{"compound": "GaAlO3", "space_group": "Cm", "method": "DFT (PBE)", "CBM effective mass [m₀]": 0.31}
{"compound": "ordered AlP0.5As0.5", "space_group": "Cm", "system": "in the Ga2PAs lattice", "method": "DFT (r2SCAN)", "remark": "doubtful", "CBM effective mass [m₀]": 0.32}
{"compound": "ZnCdSe2", "space_group": "P3m1", "method": "DFT (r2SCAN)", "CBM effective mass [m₀]": 0.10}
{"compound": "WCrSe4", "space_group": "P-6m2", "method": "DFT (LDA)", "CBM effective mass [m₀]": 1.39}